DFT results

At the HSE06-D3(BJ)//r2SCAN+rVV10 level, the reaction O-H* + Hf(MeCp)2Me(OMe) → O-Hf(MeCp)2Me* + MeOH (Hf(MeCp)2Me(OMe) = methoxo(methyl)bis(methylcyclopentadienyl)hafnium) on α-cristobalite SiO2(101) with 4.9 single silanols per nm² (1.63 nm² cell) (remark: r2SCAN+rVV10 missed its lab check on barriers) shows an activation barrier from the adsorbed state of 0.39 eV and a ΔE‡ relative to the separated reactants of -0.83 eV.
At the optB88-vdW//r2SCAN+rVV10 level, the reaction Cl* + Hf(MeCp)2Me(OMe) → Me* + Hf(MeCp)2Cl(OMe) (Hf(MeCp)2Me(OMe) = methoxo(methyl)bis(methylcyclopentadienyl)hafnium) on chlorinated monoclinic HfO$_{2}$(-111) surface with 2.3 terminal and 6.9 bridging Cl atoms per nm² (lateral cell area: 1.31 nm²) (remark: r2SCAN+rVV10 missed its lab check on barriers; includes the strain of a crowded layer) shows an activation barrier from the adsorbed state of 1.72 eV and a ΔE‡ relative to the separated reactants of 0.77 eV.
At the rev-vdW-DF2//r2SCAN+rVV10 level, the reaction Hf(NMe2)4 → Hf(NMe2)3* + NMe2* (Hf(NMe2)4 = tetrakis(dimethylamido)hafnium) on Ru(0001), with a full layer of H in fcc hollows (1.01 nm² cell) (remark: r2SCAN+rVV10 missed its lab check on barriers; from a constrained structure, not a true saddle) shows an activation barrier from the adsorbed state of 0.73 eV and a ΔE‡ relative to the separated reactants of -0.19 eV.
At the RPBE//r2SCAN+rVV10 level, the reaction C2H5S* + H2 → C2H6S + H* at a full inhibitor layer of diethyl sulfide (bound by Et2S → C2H5S* + C2H5*; 2.2 per nm²) on bare TiN(100) (1.78 nm² cell) (remark: r2SCAN+rVV10 missed its lab check on layers' densities and losses) shows an activation barrier from the adsorbed state of 0.37 eV, a ΔE‡ relative to the separated reactants of 0.71 eV, a ΔE$_{rxn}$ (separated reactants → adsorbed products) of 0.84 eV, a reaction energy to the fully separated products, referenced to the separated reactants of 0.72 eV and a desorption energy of the gaseous by-product of -0.12 eV.